Simulation summary

compound & symmetry & case & functional & result \\
\hline
rhombohedral ZnInGaO4 (indium gallium zinc oxide) & R3m & zinc-site arsenic, ordered cell, defect charge +1 & r2SCAN & As-O bond length (2 nearest O atoms) 1.85 Å; As–O bond-stretching force constant (2 nearest O neighbours) 11.2 eV/Å²; distance between As and its 3rd closest O neighbor 1.86 Å; spring constant for stretching between arsenic and the 3rd closest oxygen atom 8.5 eV/Å²; 4th shortest As–O interatomic distance 2.51 Å; k_stretch(As–O) for the 4th nearest O -1.1 eV/Å² \\
monoclinic hafnium oxide & P2_1/c & hafnium-site arsenic, charge state -1 & PBEsol & d(As–O) to the closest O atom 1.86 Å; k_stretch(As–O) for the nearest O 8.3 eV/Å²; d(As–O) for the 2nd closest O atom 1.88 Å; bond-stretching force constant between arsenic and its 2nd closest oxygen atom 7.3 eV/Å²; distance between As and its 3rd closest O neighbor 1.91 Å; spring constant for stretching between arsenic and the 3rd closest oxygen atom 6.5 eV/Å² \\
α-alumina & R-3c & oxygen-site arsenic, net charge +5, off-centre As in the optimised geometry, akin to an interstitial with an adjacent vacancy & r2SCAN & As–O distance for the 2 nearest O atoms among the neighbors of As and of its initial site 1.71 Å; As–O stretching force constant for the 2 nearest O atoms among the neighbors of As and of its initial site 27.3 eV/Å²; As–Al distance for the 2 nearest Al atoms among the neighbors of As and of its initial site 2.85 Å; As–Al stretching force constant for the 2 nearest Al atoms among the neighbors of As and of its initial site 2.8 eV/Å²; arsenic–aluminum separation for the 3rd to 4th closest Al atoms in the combined coordination environment of As and its starting site 2.91 Å; radial force constant for the 3rd to 4th shortest As–Al contacts (counting Al atoms neighbouring As or its unrelaxed site) 4.3 eV/Å² \\
wurtzite zinc oxide & P6_3mc & zinc-site arsenic, charge state +3 & r2SCAN & As-O bond length (4 nearest O atoms) 1.72 Å; As–O bond-stretching force constant (4 nearest O neighbours) 22.9 eV/Å² \\